Simulation summary

- Sc$_2$Ge$_2$S$_5$ [P$\bar{3}$m1]: r2SCAN+rVV10 crystallographic density D$_x$ 3.54 g/cm^3, signed distance to the hull of all other phases (positive above) 120 meV atom⁻¹, cohesive energy (E$_{coh}$) 4.79 eV/atom
- AlBa$_3$O$_5$ [I4/mcm]: r2SCAN crystallographic density D$_x$ 5.65 g/cm^3, signed distance to the hull of all other phases (positive above) 55 meV atom⁻¹, cohesive energy (E$_{coh}$) 5.50 eV/atom, density of states at the Fermi energy 0.51 per eV per atom
- VZrGe [I4/mmm]: r2SCAN crystallographic density D$_x$ 6.94 g/cm^3, signed distance to the hull of all other phases (positive above) -87 meV atom⁻¹, cohesive energy (E$_{coh}$) 5.50 eV/atom, density of states at the Fermi energy 0.34 per eV per atom
- AlLiSi$_2$O$_3$N$_2$ [P6$_3$/mmc]: r2SCAN crystallographic density D$_x$ 3.22 g/cm^3, signed distance to the hull of all other phases (positive above) 312 meV atom⁻¹, cohesive energy (E$_{coh}$) 5.66 eV/atom
- Hf$_6$TaIn$_3$C$_6$Bi$_2$ [P$\bar{3}$m1]: r2SCAN+rVV10 crystallographic density D$_x$ 11.16 g/cm^3, signed distance to the hull of all other phases (positive above) 42 meV atom⁻¹, cohesive energy (E$_{coh}$) 6.74 eV/atom, density of states at the Fermi energy 0.26 per eV per atom
- Sn$_8$Co$_8$MoNb$_7$ [F$\bar{4}$3m]: r2SCAN crystallographic density D$_x$ 8.68 g/cm^3, signed distance to the hull of all other phases (positive above) 35 meV atom⁻¹, cohesive energy (E$_{coh}$) 4.97 eV/atom, density of states at the Fermi energy 0.42 per eV per atom
- tricalcium tungstate [R$\bar{3}$]: PBEsol crystallographic density D$_x$ 4.85 g/cm^3, signed distance to the hull of all other phases (positive above) -61 meV atom⁻¹
- Al$_3$BaK$_2$Si$_3$ [P6$_3$/mcm]: r2SCAN crystallographic density D$_x$ 2.51 g/cm^3, signed distance to the hull of all other phases (positive above) 46 meV atom⁻¹, cohesive energy (E$_{coh}$) 3.38 eV/atom, density of states at the Fermi energy 0.30 per eV per atom
- Nd$_2$Ge$_3$O$_9$ [P$\bar{1}$]: r2SCAN crystallographic density D$_x$ 6.35 g/cm^3, signed distance to the hull of all other phases (positive above) 4 meV atom⁻¹
- B$_3$ON$_2$F [Pnnm]: r2SCAN+rVV10 crystallographic density D$_x$ 2.40 g/cm^3, cohesive energy (E$_{coh}$) 6.57 eV/atom
- Ti$_2$HfNaN$_4$ [R$\bar{3}$m]: r2SCAN crystallographic density D$_x$ 6.68 g/cm^3, signed distance to the hull of all other phases (positive above) 90 meV atom⁻¹, cohesive energy (E$_{coh}$) 6.08 eV/atom, density of states at the Fermi energy 0.26 per eV per atom
- Ni2Al3Si [I4/mmm]: r2SCAN crystallographic density D$_x$ 4.18 g/cm^3, signed distance to the hull of all other phases (positive above) 185 meV atom⁻¹, cohesive energy (E$_{coh}$) 4.47 eV/atom, density of states at the Fermi energy 0.31 per eV per atom